{"compound": "copper", "space_group": "Fm-3m, No. 225", "system": "Zn_Cu-O_i pair, 108-site supercell, pair separation 4.03 Å, 1 common host neighbor, O coordinated by 6 Cu", "method": "r²SCAN", "nearest O–Cu separation [Å]": 1.96}